Calculated properties

formula & space group & method & remark & result \\
\hline
LaAs2P3 & P21/m & DFT-r2SCAN & - & elastic constant (C44) 22.3 GPa; elastic constant (C55) 29.8 GPa; elastic constant (C66) 34.1 GPa; elastic constant (C15) -29.7 GPa; elastic constant (C25) -11.3 GPa; elastic constant (C35) -23.4 GPa \\
V$_{2}$Mn$_{3}$Ga & Cmmm, no. 65 & DFT-r2SCAN & - & elastic constant (C44) 108 GPa; elastic constant (C55) 103 GPa; elastic constant (C66) 47.6 GPa \\
nickel sulfate (NiSO$_{4}$) & Cmcm, no. 63 & r²SCAN+U & - & elastic constant (C44) 60.6 GPa; elastic constant (C55) 70.9 GPa; elastic constant (C66) 53.6 GPa \\
Ag$_{5}$TeO$_{4}$ & C2/m, no. 12 & DFT-r2SCAN & - & elastic constant (C46) -1.3 GPa \\
CoGeS & P21 & DFT-r2SCAN & - & elastic constant (C11) 286 GPa; elastic constant (C12) 58.9 GPa; elastic constant (C13) 68.3 GPa; elastic constant (C22) 320 GPa; elastic constant (C23) 50.8 GPa; elastic constant (C33) 283 GPa \\
Na$_{3}$BP$_{2}$ & P2$_{1}$/c, no. 14 & DFT-r2SCAN & - & elastic constant (C46) 3.1 GPa \\
Fe$_{3}$Ga$_{4}$ & C2/m, no. 12 & DFT-r2SCAN & - & elastic constant (C11) 199 GPa; elastic constant (C12) 93.4 GPa; elastic constant (C13) 94.8 GPa; elastic constant (C22) 198 GPa; elastic constant (C23) 82.6 GPa; elastic constant (C33) 185 GPa \\
La$_{3}$ScS$_{6}$ & R$\bar{3}$, no. 148 & r²SCAN+rVV10 & - & elastic constant (C11) 103 GPa; elastic constant (C12) 49.1 GPa; elastic constant (C13) 55.9 GPa; elastic constant (C33) 62.8 GPa; elastic constant (C44) 19.3 GPa; elastic constant (C14) -2.3 GPa \\
ScAgSb$_{2}$ & P4/nmm, no. 129 & DFT-r2SCAN & - & elastic constant (C11) 113 GPa; elastic constant (C12) 78.0 GPa; elastic constant (C13) 54.5 GPa; elastic constant (C33) 75.9 GPa; elastic constant (C44) 28.3 GPa; elastic constant (C66) 45.6 GPa \\
Ni$_{5}$Se$_{8}$ & F$\bar{4}$3m, no. 216 & DFT-r2SCAN & - & elastic constant (C11) 106 GPa; elastic constant (C12) 54.9 GPa; elastic constant (C44) 29.9 GPa \\
CaGeSiO$_{5}$ & C2/c, no. 15 & DFT-r2SCAN & - & elastic constant (C11) 239 GPa; elastic constant (C12) 87.2 GPa; elastic constant (C13) 78.2 GPa; elastic constant (C22) 371 GPa; elastic constant (C23) 105 GPa; elastic constant (C33) 307 GPa \\
In3SnS6 & P21/m & r²SCAN+rVV10 & elastically unstable & elastic constant (C44) 33.1 GPa; elastic constant (C55) 23.7 GPa; elastic constant (C66) -3.7 GPa; elastic constant (C15) 1.7 GPa; elastic constant (C25) -5.9 GPa; elastic constant (C35) 12.7 GPa \\
K$_{3}$NaRu$_{2}$O$_{8}$ & C2/c, no. 15 & DFT-r2SCAN & - & elastic constant (C44) 15.0 GPa; elastic constant (C55) 14.0 GPa; elastic constant (C66) 19.0 GPa; elastic constant (C15) -1.5 GPa; elastic constant (C25) -5.3 GPa; elastic constant (C35) -8.3 GPa \\
Sr8Co3N8 & C2/m & DFT-r2SCAN & - & elastic constant (C11) 94.1 GPa; elastic constant (C12) 40.3 GPa; elastic constant (C13) 27.8 GPa; elastic constant (C22) 145 GPa; elastic constant (C23) 45.9 GPa; elastic constant (C33) 108 GPa \\
BaSrAuZn & Amm2, no. 38 & DFT-r2SCAN & - & elastic constant (C44) 11.6 GPa; elastic constant (C55) 13.0 GPa; elastic constant (C66) 10.4 GPa \\
LiVO$_{2}$(IO$_{3}$)$_{2}$ & P2$_{1}$/c, no. 14 & DFT-r2SCAN & - & elastic constant (C44) 37.0 GPa; elastic constant (C55) 38.9 GPa; elastic constant (C66) 27.9 GPa; elastic constant (C15) 15.0 GPa; elastic constant (C25) 4.0 GPa; elastic constant (C35) 9.9 GPa \\
LiBeN & P2$_{1}$/c, no. 14 & DFT-r2SCAN & - & elastic constant (C46) -40.2 GPa \\
Zr2TiPd4Sb4 & I-42m & DFT-r2SCAN & - & elastic constant (C11) 159 GPa; elastic constant (C12) 90.8 GPa; elastic constant (C13) 88.6 GPa; elastic constant (C33) 163 GPa; elastic constant (C44) 49.6 GPa; elastic constant (C66) 57.2 GPa \\
La$_{2}$RuPt$_{3}$Si$_{4}$ & P$\bar{4}$m2, no. 115 & DFT-r2SCAN & - & elastic constant (C11) 270 GPa; elastic constant (C12) 101 GPa; elastic constant (C13) 110 GPa; elastic constant (C33) 232 GPa; elastic constant (C44) 90.2 GPa; elastic constant (C66) 81.0 GPa \\
TaCoAu & Cmcm & DFT-r2SCAN & - & elastic constant (C44) 74.3 GPa; elastic constant (C55) 104 GPa; elastic constant (C66) 67.7 GPa \\
Cr$_{2}$VS$_{4}$ & C2/m, no. 12 & DFT-r2SCAN & - & elastic constant (C11) 139 GPa; elastic constant (C12) 41.8 GPa; elastic constant (C13) 40.4 GPa; elastic constant (C22) 152 GPa; elastic constant (C23) 52.4 GPa; elastic constant (C33) 168 GPa \\
La$_{4}$SnGe & P2$_{1}$/m, no. 11 & DFT-r2SCAN & - & elastic constant (C44) 28.9 GPa; elastic constant (C55) 17.2 GPa; elastic constant (C66) 15.1 GPa; elastic constant (C15) 5.4 GPa; elastic constant (C25) 1.5 GPa; elastic constant (C35) -3.7 GPa \\
AgGa$_{5}$ & Cmmm, no. 65 & DFT-r2SCAN & elastically unstable & elastic constant (C11) 80.7 GPa; elastic constant (C12) 65.9 GPa; elastic constant (C13) 62.6 GPa; elastic constant (C22) 81.5 GPa; elastic constant (C23) 55.3 GPa; elastic constant (C33) 80.1 GPa \\
C$_{12}$H$_{11}$NO$_{3}$ & P$\bar{1}$, no. 2 & r²SCAN+rVV10 & - & elastic constant (C45) 1.6 GPa; elastic constant (C46) 2.0 GPa; elastic constant (C56) -0.3 GPa \\